Computed values

crystal  case  functional  remark  result
α-cristobalite SiO2(101) with 4.9 single Si-OH groups per nm²  reaction O-HfCl3* + H2O → O-HfCl2(OH)* + HCl (co-reactant's ligand exchange; following O-H* + HfCl4 → O-HfCl3* + HCl; the grafted Hf is bonded to one O and one OH of the surface), periodic surface cell, 1.63 nm²  transition-state theory on rev-vdW-DF2//r2SCAN+rVV10  r2SCAN+rVV10 missed its lab check on barriers; the products lie above the transition state  log10 of the gas-surface reaction rate in s⁻¹ per free site at a reactant gas pressure of 1 Torr and 200 °C 2.9; log10 of the gas-surface reaction rate in s⁻¹ per free site at a reactant gas pressure of 1 Torr and 300 °C 2.9; log10 of the gas-surface reaction rate in s⁻¹ per free site at a reactant gas pressure of 1 Torr and 400 °C 3.0; log10 of the rate constant in s⁻¹ from the adsorbed state at 100 °C 2.3; log10 of the rate constant in s⁻¹ from the adsorbed state at 200 °C 4.8; log10 of the rate constant in s⁻¹ from the adsorbed state at 300 °C 6.4
clean Si(001)-2×1, strained by +3.0% in its plane  reaction PH3(g) → PH2* + H* (dissociative adsorption) at the two atoms of one dimer (bare Si and bare Si), 2.51 nm² cell  transition-state theory on rev-vdW-DF2//r2SCAN+rVV10  r2SCAN+rVV10 missed its lab check on barriers  log10 of the gas-surface reaction rate in s⁻¹ per free site at a reactant gas pressure of 1 Torr and 800 °C 4.5; log10 of the gas-surface reaction rate in s⁻¹ per free site at a reactant gas pressure of 1 Torr and 1000 °C 4.3; log10 of the rate constant in s⁻¹ from the adsorbed state at 400 °C 8.5; log10 of the rate constant in s⁻¹ from the adsorbed state at 600 °C 9.4; log10 of the rate constant in s⁻¹ from the adsorbed state at 800 °C 10.0; log10 of the rate constant in s⁻¹ from the adsorbed state at 1000 °C 10.4
Si0.5Ge0.5(100)-(2×1), with one H on each dimer atom  etch step (*Ge)2(*GeH)Si(OH) + H2O(g) → (*Ge)(*GeH)Si(OH)2 + *GeH (H2O breaking the Si-Ge back bond), at the Si that starts bonded to O at 1.66, Ge at 2.39, Ge at 2.39 and Ge at 2.46 Å, whose 2.39 Å bond breaks, 1.22 nm² cell  transition-state theory on HSE06-D3(BJ)//r2SCAN+rVV10 with a ωB97M-V cluster correction  r2SCAN+rVV10 missed its lab check on barriers; one random arrangement of the alloy  log₁₀[r(1 Torr, 25 °C)/s⁻¹] for reaction from the gas phase (r per free site) -15.0; log₁₀[r(1 Torr, 250 °C)/s⁻¹] for reaction from the gas phase (r per free site) -7.6; log₁₀[r(1 Torr, 600 °C)/s⁻¹] for reaction from the gas phase (r per free site) -3.6; log10 of the rate constant in s⁻¹ for reaction from the adsorbed state at 25 °C -12.3; log10 of the rate constant in s⁻¹ for reaction from the adsorbed state at 250 °C -2.0; log10 of the rate constant in s⁻¹ for reaction from the adsorbed state at 600 °C 3.4